First-principles data

PaAgO3 [R-3c] by r²SCAN+rVV10 => density 8.77 g/cc, E_coh per atom 6.46 eV atom⁻¹
La2SiO [R-3m], (10-11)-oriented surface by r2SCAN => surface energy 0.26 J m⁻²
Os4GeSi3 [R-3m], (01-15) surface by r2SCAN => E_vac − EF 4.84 eV
spinel In2MgS4 by r²SCAN+rVV10 => ionisation energy of a hydrogen-like donor 50.8 meV, effective Bohr radius of a hydrogenic donor 12.6 Å, static dielectric constant for point-charge screening 11.2